W3MoTa4N4 (space group I4mm) by PET-OMat-S (machine-learned potential) => formation energy -0.74 eV per atom
PtPdF8 (space group Imm2) by r2SCAN => formation energy -1.40 eV per atom
Fe4MnSc (space group F-43m) by HSE06 => formation energy 0.00 eV per atom
MoNbHf4C4N2 (space group C2) by HSE06 => formation energy -0.87 eV per atom